* La4Pd2Ga5 (P2/m): r2SCAN meta-GGA zz component of the Pd electric-field-gradient tensor in its principal axis system 15.4 ×10²¹ V/m², EFG asymmetry parameter η at the Pd site 0.42, magnitude of the Pd quadrupole coupling constant 245 MHz, highest-frequency Pd NQR line 71.2 MHz
* PbHfBr6 (C2/m, No. 12): r2SCAN+rVV10 zz component of the Pb electric-field-gradient tensor in its principal axis system 14.8 ×10²¹ V/m², EFG asymmetry parameter η at the Pb site 0.75, zz component of the Hf electric-field-gradient tensor in its principal axis system 2.34 ×10²¹ V/m², EFG asymmetry parameter η at the Hf site 0.17, magnitude of the Hf quadrupole coupling constant 191 MHz, highest-frequency Hf NQR line 40.7 MHz
* TiFe4Pd (F-43m, No. 216): r2SCAN meta-GGA zz component of the Ti electric-field-gradient tensor in its principal axis system 0.00 ×10²¹ V/m², zz component of the Fe electric-field-gradient tensor in its principal axis system -5.94 ×10²¹ V/m², EFG asymmetry parameter η at the Fe site 0.00, zz component of the Pd electric-field-gradient tensor in its principal axis system 0.00 ×10²¹ V/m²
* dioxomolybdenum(VI) nitrate (P2_1/c, No. 14): r2SCAN+rVV10 zz component of the Mo electric-field-gradient tensor in its principal axis system 16.7 ×10²¹ V/m², EFG asymmetry parameter η at the Mo site 0.61, magnitude of the Mo quadrupole coupling constant 8.86 MHz, highest-frequency Mo NQR line 2.50 MHz
* HfZrIr (Pnma, No. 62): r2SCAN meta-GGA zz component of the Hf electric-field-gradient tensor in its principal axis system 10.5 ×10²¹ V/m², EFG asymmetry parameter η at the Hf site 0.77, magnitude of the Hf quadrupole coupling constant 859 MHz, highest-frequency Hf NQR line 172 MHz, zz component of the Zr electric-field-gradient tensor in its principal axis system -3.87 ×10²¹ V/m², EFG asymmetry parameter η at the Zr site 0.29
* CrMnCo2 (P4/mmm): r2SCAN meta-GGA zz component of the Cr electric-field-gradient tensor in its principal axis system -1.15 ×10²¹ V/m², EFG asymmetry parameter η at the Cr site 0.00, magnitude of the Cr quadrupole coupling constant 4.16 MHz, highest-frequency Cr NQR line 2.08 MHz, zz component of the Mn electric-field-gradient tensor in its principal axis system -0.91 ×10²¹ V/m², EFG asymmetry parameter η at the Mn site 0.00
* Sr2CrMoO6 (P2_1/c, No. 14): r2SCAN+U zz component of the Sr electric-field-gradient tensor in its principal axis system -1.84 ×10²¹ V/m², EFG asymmetry parameter η at the Sr site 0.89, magnitude of the Sr quadrupole coupling constant 13.6 MHz, highest-frequency Sr NQR line 2.11 MHz, zz component of the Cr electric-field-gradient tensor in its principal axis system 3.15 ×10²¹ V/m², EFG asymmetry parameter η at the Cr site 0.43
* C32H20Cu2Mo4N4O17 (P-1, No. 2): r2SCAN+rVV10 zz component of the Cu electric-field-gradient tensor in its principal axis system -11.9 ×10²¹ V/m², EFG asymmetry parameter η at the Cu site 0.07, magnitude of the Cu quadrupole coupling constant 63.3 MHz, highest-frequency Cu NQR line 31.7 MHz